rev-vdW-DF2//r²SCAN+rVV10 gives an inhibitor layer of 1-hexyne (bound by BuCCH → C6H9* + ½ H2) on bare (111) face of copper (1.48 nm² cell) (remark: r2SCAN+rVV10 missed its lab check on layers' densities and losses) a differential reaction energy per molecule between coverages of 0 and 0.7 nm⁻² of -0.90 eV, a differential reaction energy per molecule between coverages of 0.7 and 1.3 nm⁻² of -0.94 eV, a differential reaction energy per molecule between coverages of 1.3 and 2 nm⁻² of -0.98 eV, a differential reaction energy per molecule between coverages of 2 and 2.7 nm⁻² of -1.04 eV, a differential reaction energy per molecule between coverages of 2.7 and 3.4 nm⁻² of -0.79 eV and a differential reaction energy per molecule between coverages of 3.4 and 4 nm⁻² of -0.70 eV.